{"compound": "Pd2 Ti1 Zn3", "space_group": "P4mm", "system": "substitutional Ag impurity at the Zn site (next to 5 Pd, 1 Ti and 8 Zn), 1 in 12", "method": "HSE06", "density of states within about 0.4 eV of the Fermi energy [states/eV per atom]": 0.324, "spin polarization P close to the Fermi level [%]": 6.40, "net μ_spin per cell [μ_B]": 3.293, "highest spin moment of any atom [μ_B]": 0.718}